Simulation summary

BiNa₃Sb₂Sr₃, (10-10)-oriented film, ≈14-Å-thick layer, indices in the ordered crystal's lattice basis / HSE06 hybrid DFT / theoretical E_gap 0.87 eV
monoclinic Y2O3 [C2/m], (001) surface, 14.0 Å film / DFT (PBEsol) / theoretical lowest direct band-gap energy E_dir 1.035 eV [experiment: bulk Y2O3 (cubic, Ia-3): band gap 5.6 eV]
NiRh₄Zn, (100)-oriented film, ≈13-Å-thick layer with the outermost Ni substituted by Co, indices in the ordered crystal's lattice basis / HSE12s / N(E) within ~0.2 eV of E_F 0.461 states/eV per atom / spin polarisation of the electronic states near the Fermi level -45.92 % / maximum spin magnetic moment on a single atom 2.616 μ_B
orthorhombic calcium zirconium oxide [Pnma], Hf_{Ca}, sublattice concentration 1/8 / MS-B86bl / theoretical largest gap near E_F 4.553 eV / theoretical energy gap between occupied and unoccupied states 0.000 eV
rhombohedral As₈IrPd₃ [R-3] / r2SCAN meta-GGA / N(E) within ~0.4 eV of E_F 0.322 states/eV per atom
SrFeO2Cl [C2/m], (010) surface, 7.8 Å film / HSE12s (remark: not the ground state) / electron affinity 2.30 eV
tetragonal AuGeP₂ [I-42d], (110) surface plane, 5.9 Å thick layer / DFT (PBEsol) / N(E) within ~0.2 eV of E_F 0.620 states/eV per atom
orthorhombic Cd₂Cu₃MgY₃ [Amm2] / OFR2 / N(E) within ~0.4 eV of E_F 0.736 states/eV per atom / energy of mixing ΔE_mix (reference states: MgYCu and CdYCu, both in space group P-62m) -5.900 meV per atom
VP₄ (vanadium tetraphosphide), (001)-oriented film, ≈8 Å thick, P → Sb substitution at the outermost P sites / DFT (PBEsol) / mean nearest-neighbour (NN) spacing 2.252 Å / vertical distance between the top and bottom atoms 7.599 Å / distance from a substituted site to the nearest host atom in the film 2.527 Å
CsNiCl3-type rubidium cobalt trichloride, (11-20) surface plane, 13.8 Å thick layer / r2SCAN meta-GGA (remark: doubtful: the run may have ended in a false, metastable or unconverged electronic or spin state) / electron affinity 4.78 eV
tetragonal Hf₃Te₂ [I4/mmm], S_{Te}, x_S = 25% / r²SCAN+D3(BJ) / N(E) within ~0.4 eV of E_F 0.421 states/eV per atom
monoclinic Bi₂NaNbO₆ [P2₁/c] / DFT (PBEsol) (remark: without LO-TO splitting) / highest Γ-point phonon frequency 690 cm⁻¹
monoclinic Ag₂Li₃Lu [C2/m] / HSE06 hybrid DFT / theoretical E_gap 0.00 eV
tetragonal Al₃As₄In₂P [I-4m2], Asᵢ×, simulation box of 30 atoms / HSE06 hybrid DFT / theoretical largest gap near E_F 0.780 eV / theoretical energy gap between occupied and unoccupied states 0.000 eV
orthorhombic GeIn₃O₆ [Cmc2₁], Al_{In} (5-fold site), sublattice concentration 1/12 / r2SCAN meta-GGA / unit-cell edge length a 8.704 Å / b-axis lattice constant 10.52 Å / c-axis length 5.546 Å / average distance from the impurity site to the 5 nearest atoms 1.928 Å / atomic volume change ΔΩ/Ω_0 -1.977 %
PdNb2S6 [C2/m], Te substituting for S (site 2 of 3), 1 in 18 / r²SCAN+D3(BJ)-ATM / substitutional energy 1.08 eV
monoclinic Au₂Ca₂GaMg₃ [Cm] / TM / N(E) within ~0.4 eV of E_F 0.480 states/eV per atom
orthorhombic AuTa₂ [Fmmm], (100) surface plane, 9.1 Å thick layer / DFT (PBEsol) / specific surface energy 2.57 J/m2
HgGa4P4Se [R3m] / HSE06 hybrid DFT / unit-cell edge length a 3.916 Å / c-axis length 49.27 Å / ρ 5.195 g cm⁻³ / mean nearest-neighbour (NN) spacing 2.387 Å / smallest interatomic separation 2.372 Å
tetragonal AgCu₂Se₄Sn [I-42m], V_{Se}×, 32-atom supercell, referenced to the pure elements / r²SCAN+rVV10 (remark: doubtful: it includes the strain energy of another functional's geometry) / formation energy E_f 1.75 eV
hexagonal Ge₃V₂Zr₃ [P6₃/mcm] / DFT (PBEsol) / N(E) within ~0.4 eV of E_F 0.661 states/eV per atom
monoclinic As₅Nb₂P₃Ta₂ [Cm], V_{As}× (next to 2 Nb, 3 P and 1 Ta), simulation box of 36 atoms / HSE06 hybrid DFT / theoretical energy gap between occupied and unoccupied states 0.000 eV
rhombohedral Hf₃N [R-3c] / PET-OMAD-S (machine-learned potential) / B_0 142 GPa
cubic Li₃Nb₄O₁₂Sr [Im-3], S_{O}, sublattice concentration 1/24 / r²SCAN+D3(BJ)-ATM / substitutional energy 4.05 eV
orthorhombic AuCaGa₂Zn [Imm2] / r2SCAN meta-GGA / N(E) within ~0.4 eV of E_F 0.354 states/eV per atom
rhombohedral AsHgP [R3m] / DFT (PBEsol) / E_form 0.09 eV per atom
orthorhombic Cu₂GeS₃ (copper germanium sulfide) [Imm2], B_{Ge}, sublattice concentration 1/5 / vdW-DF2 (remark: doubtful: it includes the strain energy of another functional's geometry) / substitutional energy 0.10 eV
monoclinic CsPd₂Rb₃Se₄ [Cm] / HSE06 hybrid DFT / B_0 28 GPa
triclinic Ag₂GaInSeTe₃ [P1] / r2SCAN meta-GGA / mean bond length at the In site for 4-fold coordination 2.766 Å
orthorhombic SiV₅ [Cmmm], (100) surface plane, 4.1 Å thick layer / SevenNet-0 (machine-learned potential) / specific surface energy 2.70 J/m2
rhombohedral N₂TaY [R-3m] / HSE06 hybrid DFT / theoretical E_gap 0.00 eV
tetragonal Ca₂Cu₃Ga₄Zn [P-4m2], V_{Ga}× (site 1 of 3), 30-atom supercell, referenced to the pure elements / BEEF-vdW (remark: doubtful: it includes the strain energy of another functional's geometry) / formation energy E_f 1.03 eV